Computed values

Within r²SCAN, Hf6TiIn (P4/mmm) is found to have a width of hyperbolic range of 0.00 eV and a mean interband ε2 from 800 to 2500 nm of 48. Within r²SCAN shifted to the HSE06 gap, NaGa(TeO3)2 (Pbca) is found to have a refractive index at 589 nm (along a) of 2.13, a refractive index at 589 nm (along b) of 2.01 and a refractive index at 589 nm (along c) of 2.09.